We ran r2SCAN on La2NiZn3Ge4 (space group P-4m2) and found that its avg. Bader charge (La) is 1.51 e, its avg. Bader charge (Ni) is -0.36 e, its avg. Bader charge (Zn) is 0.01 e and its avg. Bader charge (Ge) is -0.67 e.
When Ca2B5 (space group C2/c, No. 15) is calculated with r2SCAN, the avg. Bader charge (Ca) is 1.35 e and the avg. Bader charge (B) is -0.54 e.
When NaAgO (space group I4/mmm) is calculated with r2SCAN, the avg. Bader charge (Na) is 0.86 e, the avg. Bader charge (Ag) is 0.34 e and the avg. Bader charge (O) is -1.20 e.
We ran r2SCAN on In2VTi (space group P4/mmm, No. 123) and found that its avg. Bader charge (Ti) is 0.83 e, its avg. Bader charge (V) is 0.57 e and its avg. Bader charge (In) is -0.70 e.
We ran r2SCAN on Mo6W3Nb (space group P21/m, No. 11) and found that its avg. Bader charge (Nb) is 0.69 e, its avg. Bader charge (W) is -0.11 e and its avg. Bader charge (Mo) is -0.06 e.
We ran r2SCAN on GaRuLa4 (space group C2/c, No. 15) and found that its avg. Bader charge (La) is 0.84 e, its avg. Bader charge (Ru) is -1.63 e and its avg. Bader charge (Ga) is -1.75 e.
We ran r2SCAN+rVV10 on C18H22I2N2O7 (space group C2, No. 5) and found that its avg. Bader charge (C) is 0.26 e, its avg. Bader charge (H) is 0.29 e, its avg. Bader charge (O) is -1.27 e, its avg. Bader charge (N) is -1.15 e and its avg. Bader charge (I) is 0.14 e.
When RuLi4H6 (space group R-3c, No. 167) is calculated with r2SCAN, the avg. Bader charge (Li) is 0.88 e, the avg. Bader charge (Ru) is -0.15 e and the avg. Bader charge (H) is -0.56 e.
When C10H12F6FeN4O6S2 (space group P-1, No. 2) is calculated with r2SCAN+rVV10, the avg. Bader charge (Fe) is 1.60 e, the avg. Bader charge (C) is 0.78 e, the avg. Bader charge (O) is -1.39 e, the avg. Bader charge (N) is -1.39 e, the avg. Bader charge (H) is 0.13 e and the avg. Bader charge (S) is 3.50 e.
When CuY2S4 (space group P21/m, No. 11) is calculated with r2SCAN, the avg. Bader charge (Y) is 2.03 e, the avg. Bader charge (Cu) is 0.48 e and the avg. Bader charge (S) is -1.13 e.
We ran r2SCAN on CoYGe2 (space group Cmcm, No. 63) and found that its avg. Bader charge (Y) is 1.71 e, its avg. Bader charge (Co) is -0.58 e and its avg. Bader charge (Ge) is -0.57 e.
We ran r2SCAN on Ni3TaSe4 (space group P-43m, No. 215) and found that its avg. Bader charge (Ni) is 0.31 e, its avg. Bader charge (Ta) is 1.57 e and its avg. Bader charge (Se) is -0.63 e.
We ran r2SCAN on BaCu2SnS4 (space group C2) and found that its avg. Bader charge (Ba) is 1.53 e, its avg. Bader charge (Cu) is 0.46 e, its avg. Bader charge (Sn) is 1.54 e and its avg. Bader charge (S) is -1.00 e.
We ran r2SCAN on wolframite-type scandium niobate (space group P2/c, No. 13) and found that its avg. Bader charge (Sc) is 2.16 e, its avg. Bader charge (Nb) is 2.88 e and its avg. Bader charge (O) is -1.26 e.
We ran r2SCAN on Sn3YS6 (space group P21/m, No. 11) and found that its avg. Bader charge (Y) is 2.02 e, its avg. Bader charge (Sn) is 1.35 e and its avg. Bader charge (S) is -1.01 e.
When InAuAg2 (space group I4/mmm, No. 139) is calculated with r2SCAN, the avg. Bader charge (Ag) is -0.01 e, the avg. Bader charge (Au) is -0.62 e and the avg. Bader charge (In) is 0.65 e.
When BiCoSc3 (space group P21/m, No. 11) is calculated with r2SCAN, the avg. Bader charge (Sc) is 1.28 e, the avg. Bader charge (Co) is -1.91 e and the avg. Bader charge (Bi) is -1.94 e.
We ran r2SCAN on GaTl2RbF6 (space group P21/c, No. 14) and found that its avg. Bader charge (Rb) is 0.90 e, its avg. Bader charge (Tl) is 0.87 e, its avg. Bader charge (Ga) is 2.18 e and its avg. Bader charge (F) is -0.81 e.
We ran r2SCAN on Ta5NbPt2 (space group P-4m2) and found that its avg. Bader charge (Ta) is 0.72 e, its avg. Bader charge (Nb) is 0.72 e and its avg. Bader charge (Pt) is -2.16 e.
When Pd3IrLa6 (space group P21/c, No. 14) is calculated with r2SCAN, the avg. Bader charge (La) is 1.23 e, the avg. Bader charge (Ir) is -2.09 e and the avg. Bader charge (Pd) is -1.76 e.
When AlCr4Nb (space group F-43m, No. 216) is calculated with r2SCAN, the avg. Bader charge (Nb) is 0.67 e, the avg. Bader charge (Cr) is -0.41 e and the avg. Bader charge (Al) is 0.98 e.
We ran r2SCAN on MgBa2B2S6 (space group R-3m, No. 166) and found that its avg. Bader charge (Ba) is 1.55 e, its avg. Bader charge (Mg) is 1.72 e, its avg. Bader charge (B) is 1.77 e and its avg. Bader charge (S) is -1.39 e.
We ran r2SCAN on Au2AgMg3Sc2 (space group P-4m2, No. 115) and found that its avg. Bader charge (Sc) is 1.50 e, its avg. Bader charge (Mg) is 1.38 e, its avg. Bader charge (Ag) is -1.19 e and its avg. Bader charge (Au) is -2.99 e.
We ran r2SCAN+rVV10 on zinc phosphorus triselenide (space group R-3, No. 148) and found that its avg. Bader charge (Zn) is 0.87 e, its avg. Bader charge (P) is 0.41 e and its avg. Bader charge (Se) is -0.43 e.